DFT results

1. orthorhombic AlCu2Sb (Pmn2_1, orthorhombic), [001] axis strained uniaxially by +3%: DFT-PBE volume 17.0 Å³/atom
2. hexagonal Co12Mo2NbTa (P-6m2, hexagonal): DFT-PBE volume 11.7 Å³/atom
3. Bi4Se3Te3 (P2/m): PET-OMAD-S+D3(BJ) (machine-learned potential) lowest optical phonon at the zone centre (negative if imaginary) 40.61 cm⁻¹
4. SnHfSe2S2, 2D sheet, uniaxial strain of +1.6% in the sheet plane, transverse to the shortest primitive vector, no Poisson relaxation: DFT-PBE energy relative to the unstrained cell 1.410 meV/atom, uniaxial stress, positive in tension 0.684 N/m
5. GeSi2O6 (C2), -2% uniaxial strain along [001]: PET-OMAD-S (machine-learned potential) energy relative to the unstrained cell 1.413 meV/atom, uniaxial stress, positive in tension -1.750 GPa
6. cubic AgNiAu2 (F-43m, cubic): DFT (r2SCAN) energy of formation 0.15 eV/atom
7. hexagonal Ga2W (P6_3/mmc, hexagonal): DFT-PBEsol density of states within about 0.4 eV of the Fermi level 0.639 states/eV per atom
8. Ti2PtS3Se3, sheet: DFT-PBE electron affinity 5.23 eV
9. rhombohedral ordered Hg0.8Zn0.2Te (R3m, rhombohedral): DFT-PBEsol lattice constant a 4.546 Å, lattice constant c 55.74 Å, density 7.521 g/cm³, mean distance to the nearest neighbour 2.764 Å
10. hexagonal Co6TiTa (P-6m2, hexagonal): MACE-MPA-0 (machine-learned potential) shear modulus (Hill average) 84.45 GPa, Young's modulus (Hill average) 222.9 GPa, elastic constant C11 357.6 GPa, elastic constant C12 162.6 GPa, elastic constant C13 126.6 GPa, elastic constant C33 315.5 GPa
11. orthorhombic AlIn2P2Sb (Imm2, orthorhombic), [001] axis strained uniaxially by +1%: DFT (r2SCAN) hole mass (harmonic mean over directions) 0.162 m_e, energy relative to the unstrained cell 0.498 meV/atom, uniaxial stress, positive in tension 0.617 GPa
12. rock-salt NbC (Fm-3m, cubic): PW91 density of states within about 0.2 eV of the Fermi level 0.375 states/eV per atom, mean Fermi velocity 7.964 10⁵ m/s
13. tetragonal Ag3MnNi4 (I4/mmm, tetragonal): DFT-PBE density of states within about 0.2 eV of the Fermi level 0.997 states/eV per atom, spin polarisation near the Fermi level -59.61 %, largest spin moment on one atom 3.667 μB
14. Sc2GaAlN4 (P4/mmm): DFT-PBEsol elastic Debye temperature 860.7 K
15. norsethite MgBaC2O6 (R-3m, rhombohedral): MACE-MPA-0 (machine-learned potential) elastic constant C44 18.34 GPa, Poisson's ratio (Hill average) 0.295, longitudinal speed of sound in a polycrystal 5.512 km/s, transverse speed of sound in a polycrystal 2.970 km/s, elastic Debye temperature 422.3 K
16. tetragonal Sn2In2Ag (I4/mmm, tetragonal), [110] axis strained uniaxially by -1%: PET-OMAD-S (machine-learned potential) volume 23.8 Å³/atom